[HSE06] CaCu3S3 [R-3]: DOS within ~0.4 eV of E_F = 0.462 states/eV per atom
[PBEsol] ordered W₀.₄Mo₀.₆ (110) surface [I4/mmm, #139], 4.4 Å thin film: surface energy γ = 3.2 J m-2